Interstitial H paired with Ni substituting for Cu in Cu [Fm-3m] (108-site cell, d_pair = 3.14 Å, 3 host neighbors in common, CN(H–Cu) = 6) was studied in DFT-r2SCAN, where its atomic magnetic moment of nickel equals 0.00 μB and its atomic magnetic moment of hydrogen equals 0.00 μB.

Within ωB97M-V//ωB97X-D3(BJ), the gas-phase dissociative ionization e⁻ + S(OiPr)2 → S(OiPr)⁺ + OiPr + 2 e⁻ (remark: not checked against measurements) is found to have a thermochemical reaction threshold ΔE(0 K) of 11.21 eV.

An O atom (bonded to C and Si, and to Zr of the surface; accepting an H bond from O; one of 3 alike) of intact adsorbed Si(nPr)(OMe)3 on hydroxylated m-ZrO2(-111) at a bridging OH coverage of 4.5 nm⁻² (areal coverage of 0.75 per square nanometer) was studied in r²SCAN ΔSCF on r²SCAN+rVV10 geometries (remark: its lab check passed, but had no case like this; a bond of the surface opens), where its E_B(O 1s) (adsorbate-free surface E_vac = 0, calibrated to one experimental line) equals 537.43 eV, its ΔE_B(O 1s) relative to the substrate line equals 2.77 eV, its initial-state O 1s chemical shift referenced to the substrate signal equals 1.60 eV and its final-state term of ΔE_B(O 1s) relative to the substrate peak equals 1.17 eV.

the reaction Mo(CH2CHCH2)4* → Mo(CH2CHCH2)3(CH2CHCH)* + H* on Mo(110) precovered with 11.4 O per nm² (1.75 nm² cell) was studied in r²SCAN+rVV10//rev-vdW-DF2 (remark: the same calculation in rev-vdW-DF2 missed its lab check on clean surfaces' barriers; the layer has a lower arrangement that the search missed; the layer rearranges into a higher form than its reference, and a lower one may exist; a lower path may have been missed), where its E_a from the adsorbed reactant equals 1.43 eV and its E_TS − E(gas-phase reactant) equals 0.08 eV.

The removal of one surface atom as SiF3(g) on F-adsorbed Si(111) (θ = 15.6 F/nm², clean starting surface: 2×2 with adatoms and rest atoms) (A = 1.53 nm² per surface cell) was studied in r²SCAN+rVV10 (remark: not checked against measurements; a rebuilt layer, which a real surface needn't reach; an upper bound), where its energy cost of removal at the easiest site found, with any ligands abstracted from the surface equals 3.15 eV.

A Ga atom (bonded to 4 O at 1.83 to 1.85 Å) in Ga2O3 in the amorphous phase (quenched, defect-free, sample ID 8) was studied in r²SCAN with semicore states (remark: such values missed their lab check; a learned potential made the glass), where its nuclear quadrupole coupling constant C_Q of ⁷¹Ga equals 16.2 MHz.

Within rev-vdW-DF2 on r²SCAN+rVV10 geometries, the reaction Si-H + H2S → Si-SH + H2 of one molecule with one Si-H bond in a-Si:H with C_H = 10 at.% (simulation cell: H12Si108) (representative 1.5 Å Si–H bond, attacked Si with 1 H + 3 Si neighbours, leaving H with 1 Si) (remark: not checked against measurements; a learned potential made the glass; other bonds change too; some cells of the glass have a lower form) is found to have an initial-state energy (molecule next to the bond) referenced to the free gas and the bare glass of -0.40 eV.

Within LAK on r²SCAN geometries, an O atom (bonded to 1 In, 1 Ga and 2 Zn; 3.72 Å from the defect) at an O vacancy with one H 2.7 Å away (charge -1; as H on metal; the missing O was bonded to 2 In and 2 Zn; the metals nearest to the vacant site are In at 1.7 Å, Zn at 1.9 Å, In at 2.0 Å, Zn at 2.7 Å and Ga at 3.6 Å) in amorphous In-Ga-Zn oxide (In:Ga:Zn = 5:1:6) (remark: such values missed their lab check; a learned potential made the glass; it may ionize in a larger cell; metals trap two of the electrons, and in HSE06 such forms are almost never as stable as charge +1) is found to have a ¹⁷O quadrupole coupling constant (C_Q) of -2.95 MHz.

Within DD-r²SCAN, the Ni interstitial in monoclinic HfO2 (total spin moment of 1 μB in the -1 charge state and 0 μB in the -2 charge state) (remark: one charge is never the lowest (negative U); a lower electronic state was found; such values missed their lab check) is found to have an E_abs for electron photoemission to the conduction band from q = -2 (vertical) of 2.77 eV.

Within r²SCAN molecular dynamics, the recoil ejection of SiF2 from the surface of a-Si3N4 with NH2 and NH (reconstructed) + 6.9 HF nm⁻² (T = 0 K, supercell area 1.16 nm², outward normal recoil of the whole SiF2 species, with its Si atom 3.41 Å deeper than the topmost atom and 2 Si–N bonds to the surface) (remark: not checked against measurements; may be off, as the trajectory didn't conserve energy well; it passes close to another atom; a learned potential made the glass; the threshold for a recoil of one of its atoms alone could be quite different) is found to have a threshold energy for recoil ejection of Si in the form of SiF3 of 14.2 eV.

the aqueous oxidation of the Si-Si bond of SiH(OSiH3)2-SiH3 (a cluster model of silicon's native oxide) by H2SO5 (3 further explicit waters, etchant at 1 mol/L, its parts already together, one-step oxidation) was studied in LC-ωPBE-D3(BJ)/SMD//B3LYP-D4 (remark: this method missed its lab check), where its G_rel of the reactant complex (RC) at 25 °C, with the infinitely separated reactants set to zero equals 26.5 kJ/mol, its Gibbs energy barrier ΔG‡ from separated reactants, Si-Si and O-O rupture with 2 Si-O bonds formed and 2 H transfers, 25 °C equals 96.2 kJ/mol and its free energy of the product complex with respect to the isolated reactants at 25 °C equals -521.3 kJ/mol.

Within r²SCAN+rVV10, a C atom (in CH3; bonded to 3 H, and to Zn of the surface) of the adsorbed product of the step InMe3 → InMe2* + Me* on pristine wurtzite ZnO(10-10) (areal coverage of 0.75 per square nanometer) (remark: the product may have lower forms) is found to have a length of the shortest carbon–hydrogen bond of 1.09 Å, a distance from C to its farthest bonded H neighbor of 1.10 Å, a carbon–zinc bond distance to the surface of 1.97 Å and a vertical offset Δz from the highest non-H atom of the pre-adsorption surface of 2.1 Å.

the aqueous cleavage of the Si-Si bond of SiH(OSiH3)(SiH3)-SiH3 (a cluster model of silicon's native oxide) by OH⁻ with N(CH3)4⁺ (3 further explicit waters, etchant at 1 mol/L, its parts already together, associative path) was studied in ωB97M-V/SMD//B3LYP-D4 (remark: this method missed its lab check), where its electronic energy of the pre-reaction complex with respect to the separated reactants equals -30.1 kJ/mol, its E_el(TS1) − E_el(separated reactants) for Si–O bond formation with H transfer equals -32.5 kJ/mol, its ΔE_elec of the first intermediate (adduct) vs. separated reactants equals -73.8 kJ/mol, its electronic energy at the second saddle point (breaking Si···Si bond) with the separated reactants taken as zero equals -63.9 kJ/mol, its electronic energy ΔE of intermediate 2 (after bond scission, with a new group bound to the centre) referenced to the free reactants equals -72.9 kJ/mol and its third-step (H transfer) transition-state electronic energy relative to the reactants at infinite separation equals -63.7 kJ/mol.

the gas-phase dissociation SbMe2(NEtMe)⁺ → SbMe2⁺ + NEtMe was studied in ωB97M-V//ωB97X-D3(BJ) (remark: not checked against measurements), where its dissociation energy (T = 0 K) equals 2.50 eV.

Within rev-vdW-DF2 on r²SCAN+rVV10 geometries, the reaction Si-N + HCl → Si-Cl + H-N of one molecule with one Si-N bond in silicon-rich hydrogenated amorphous silicon nitride (SiN:H) with 13% H (modelled as Si52N56H16) (mean over 3 typical bonds) (remark: barely checked against measurements; the glass is a bond-switching model; probably about 0.2 eV too low, to judge by coupled cluster on molecules; many such bonds gave no path; at some sites the attacked bond doesn't fully break; at some sites a higher saddle may lie on the way) is found to have a TS energy (relative to the isolated molecule and bare glass) of 1.73 eV and an E_a (from the molecule's lowest state next to the bond) of 1.51 eV.

the carbon interstitial (C_i) in the vicinity of the SiO2–4H-SiC(11-20) interface (0.7 Å into the amorphous SiO2 from interface 2, bonded to 1 C + 1 O at charge +2, bonded to 1 C + 1 O + 1 Si at charge -2) was studied in DFT-HSE06 (remark: one site in one model; this method missed its lab check), where its (0/-1) charge transition level above the VBM of amorphous SiO2 equals 5.23 eV and its E_c − E(0/-1), amorphous SiO2 equals 2.24 eV.

Within LDA on r²SCAN+rVV10 geometries, a shorted capacitor of wurtzite AlN (0001) between Pt(111) electrodes (8 cation planes thick, fcc Pt strained to fit the film, single domain, with 1/3 O added for each outermost cation at its top interface) (remark: not checked against measurements; an electrode reconstructed; an interface reacted) is found to have a polarisation-induced change in mean electron barrier Δφ_n (both interfaces, up state minus down state) of -0.54 eV and an areal energy difference ΔE/A (polarised up minus polarised down) of 0.37 J/m^2.

Within r²SCAN+rVV10, Cu_4 on clean monoclinic WO3(001) (most favorable stacked or standing-up configuration) is found to have a shortest Cu-Cu distance in the cluster of 2.30 Å, a nearest-neighbor distance to a surface O atom of 1.84 Å, a cluster net charge from Bader analysis of 1.56 e, a Σm_Hirshfeld over the cluster atoms (spin only) of 0.0 μB and an adhesion energy relative to the free cluster frozen in its supported geometry (positive = bound) of 6.54 eV.

Within r²SCAN+rVV10 on rescaled rev-vdW-DF2 geometries, the Ir_Si defect 4.2 Å beneath the Si-terminated MnP-type RhSi(011) surface (crystal axes b, a, c in order of increasing length) (remark: the same calculation in rev-vdW-DF2 missed its lab check on pure metals) is found to have a substitution energy E_sub (Ir on the Si site, elemental solid reference states) of 3.96 eV.

Pca2₁ Hf0.5Zr0.5O2 with 12.5% Ti on the cation sites ((111) film under -2% biaxial strain, one quasirandom Hf14Zr14Ti4O64 supercell, lowest of the unconstrained polarization-reversal paths found, 32 f.u. reversed) was studied in DFT-r2SCAN (remark: not checked against measurements), where its energy barrier for polarization reversal equals 22.0 meV per formula unit.

Al on Y's site next to a vacancy of O in cubic Y2O3 [Ia-3] (charge 0, on the Y site with 6 O at 2.25 to 2.33 Å, atom: Y with 5 O at 2.22 to 2.30 Å, 2.3 Å from the defect) was studied in PBEsol ΔSCF on r²SCAN geometries (remark: such values missed their lab check, which had only other elements), where its Y 3d binding energy shift with respect to the corresponding site in the pristine bulk equals -0.07 eV and its ΔE_B(Y 3d) relative to the perfect-crystal Y site average equals -0.10 eV.

A missing P atom neighboring the H interstitial in cubic GaP (charge -1, spin 1/2, about Cs symmetry, nucleus: P with 4 Ga at 2.35 to 2.42 Å, 5.78 Å from the atom with the most spin, mean of 2 alike) was studied in DFT-HSE06, where its spin-up minus spin-down electron count in the atom's Voronoi cell equals 0.027 electrons, its N_s↑ − N_s↓ in the atom's PAW sphere equals 0.004 electrons and its p contribution to the site's PAW-sphere spin magnetisation equals 0.014 electrons.

a single Ni adatom at an A step (with a square microfacet) of Pt(111) was studied in DFT-PBEsol (remark: the same calculation in r2SCAN+rVV10 missed its lab check on barriers), where its hop barrier on the terrace at the top of the step equals 0.239 eV, its energy barrier for an adatom at the upper step edge to hop down to the lower terrace equals 0.483 eV, its excess energy of the hop-down transition state over the terrace-hop transition state equals 0.132 eV, its step-edge exchange barrier for downward transport, referenced to the adatom at the upper edge equals 0.448 eV and its additional step-edge barrier for exchange descent, taken as descent saddle energy minus terrace saddle energy equals 0.096 eV.

A surface O atom (bonded to H, and to S of the adsorbate; accepting an H bond from O, donating an H bond to O; 0.7 Å above the adsorbate-free surface's top heavy atom) beside reacted atomic S (turned into HOS (with OH from the slab, on Si)) on α-quartz SiO2(0001) with a geminal silanol surface concentration of 9.7 × 10¹⁴ cm⁻² (areal coverage of 0.70 per square nanometer) was studied in HSE06 ΔSCF on r²SCAN+rVV10 geometries (remark: its lab check passed, but had no case like this; other products may be lower), where its E_B(O 1s) (adsorbate-free surface E_vac = 0, calibrated to one experimental line) equals 538.60 eV and its ΔE_B(O 1s) relative to the substrate line equals 0.61 eV.

the reaction Rh(MeCp)(chd)* → Rh(chd)* + (MeCp)* on Rh(211) precovered with 7.9 O per nm² (1.78 nm² cell, chd: 1,3-cyclohexadiene) was studied in harmonic transition-state theory on rev-vdW-DF2 (remark: this method missed its lab check on clean surfaces' barriers; the layer rearranges into a higher form than its reference, and a lower one may exist; may be too fast, as any rise to the separated fragments isn't counted), where its log10 γ (reaction probability per gas-phase collision with the surface, no blocking by the layer, 300 °C) equals 0.0.

A surface N atom (bonded to 3 Ti, and to Si of the adsorbate; 0.2 Å above the adsorbate-free surface's top heavy atom) beside the adsorbed product of the step N-H* + SiCl4 → N-SiCl3* + HCl on TiN(111), with a full layer of NH in the places of the next N (coverage 1.08 per nm²) was studied in r²SCAN+rVV10 (remark: an idealized termination; the product may have lower forms), where its N–Ti bond length equals 2.12 Å and its N–Si bond length to the adsorbate equals 1.66 Å.

Within harmonic transition-state theory on r²SCAN+rVV10//rev-vdW-DF2, the CH3OH* → CH3O* + H* step on ruthenium(10-15) carrying 2.4 preadsorbed N,N'-dimethylacetamidinate (Me-amd) ligands per nm² (1.69 nm² cell, Me-amd: N,N'-dimethylacetamidinate) (remark: the same calculation in rev-vdW-DF2 missed its lab check on clean surfaces' barriers) is found to have a log10 of the forward rate coefficient in s⁻¹ at 200 °C of 8.0, a log10 of the forward rate coefficient in s⁻¹ at 300 °C of 8.8, a log10 of the forward rate coefficient in s⁻¹ at 400 °C of 9.5 and a log10 k_b (s⁻¹ per site, unit coverages) at 300 °C of 1.8.

An O atom (bonded to 1 Ti at 1.92 Å and 2 Zr at 2.02 to 2.27 Å; 2.8 Å from the defect's centre; 2.1 Å into the monoclinic ZrO2(010) from the electrode's outer plane) at C on N's site (in the electrode's outer plane) in a stack of stack of ZrO2 (monoclinic, (010) orientation) between TiN(001) electrodes with its oxygen content raised by 5.5 atoms/nm² was studied in PBEsol ΔSCF on r²SCAN geometries (remark: atoms' shifts narrowly missed their lab check; one small model of the interface; the shift's zero is unsure by a few tenths of an eV), where its ΔE_B(O 1s) with respect to the mean E_B 3 to 5.5 Å from the metal in monoclinic ZrO2(010) without the defect equals -0.55 eV, its O 1s core-level shift in the initial-state approximation, referenced to the average over sites 3–5.5 Å from the metal in defect-free m-ZrO2(010) equals -0.18 eV and its O 1s core-level shift due to final-state effects, taking as reference the mean line 3 to 5.5 Å from the metal in the defect-free monoclinic ZrO2(010) film equals -0.37 eV.

A Ge atom (bonded to 3 Si at 2.42 to 2.71 Å and 1 Ge at 2.44 Å; 3.5 Å from the defect's centre; 6.5 Å into the Si0.75Ge0.25 from the other interface) at a Si vacancy (charge -2; 8.9 Å into the Si0.75Ge0.25 from the interface) in a stack of SiO2 on strained Si0.75Ge0.25(001) lattice-matched in plane to Si was studied in r²SCAN ΔSCF on HSE06 geometries (remark: atoms' shifts narrowly missed their lab check; one small model of the interface; the alloy is an ordered stand-in), where its Ge 2p core-level shift (CLS) from the mean binding energy inside the Si0.75Ge0.25 in the absence of the defect equals -0.95 eV.

Within r²SCAN+rVV10, a neutral Sb atom on N's site in H-covered AlN(000-1) (H on three top atoms in four, 1.00 nm² cell) (remark: includes a rearrangement of the surface; charges from the smooth valence density) is found to have a Bader charge of the Sb atom (in the top atomic layer (a covered site)) of -0.96 e, a Bader charge of the Sb atom (in the top atomic layer (a threefold site)) of -1.88 e, a Bader charge of the Sb atom (in the third atomic layer) of -2.06 e and a Bader charge of the Sb atom (in the fifth atomic layer) of -2.06 e.

Within ωB97M-V/SMD//B3LYP-D4, H3PO4-induced Hf–O bond scission in Hf(OSiH3)2(OH)-OSiH3 (a cluster representing hafnium silicate) in water (3 additional explicit waters, etchant concentration 1 mol/L, via initial coordination of the entering group to the metal) (remark: this method missed its lab check; the metal has fewer neighbors than in many solids, so may react far more easily than its film; the metal may hold too few waters; ωB97M-V's barriers on metals are below measured ones; forms with a further bridge, which can be much lower, were left out) is found to have an in vacuo electronic energy contribution to the free energy of activation at 25 °C of 65.3 kJ/mol, a solvation part of ΔG_act (continuum model, T = 25 °C) of -14.9 kJ/mol, a zero-point component ΔE_ZPE of the Gibbs activation energy at 25 °C of 3.8 kJ/mol, a ΔH‡_thermal (25 °C, excl. ZPE) of -3.7 kJ/mol and a ΔG‡ − ΔH‡ at 25 °C (entropic term, −TΔS‡) of 6.5 kJ/mol.

Within HISS, interstitial O near the interface of Al2O3 on cation-terminated In0.5Ga0.5As(001) (3.0 Å into the In0.5Ga0.5As from interface 2, the lower cation-terminated (001) face of In0.5Ga0.5As against Al2O3, bonded to 1 As + 1 Ga at charge 0, bonded to 2 Al + 1 Ga at charge -2) (remark: one site in one model; one charge is only metastable; its depth differs with its charge; the same calculation in HSE06 missed its lab check) is found to have an energy of the 0/-2 transition level relative to the valence-band edge of In0.5Ga0.5As of 1.12 eV.